When PtS2 (space group P63mc) is calculated with rev-vdW-DF2, the median optical excitation energy is 2.583 eV.
When InTeS(010) (space group Cmcm) (t_film = 13.8 Å) is calculated with DFT (LDA), the mean density of states in a window of roughly ±0.2 eV centred on E_F is 0.744 states/eV per atom.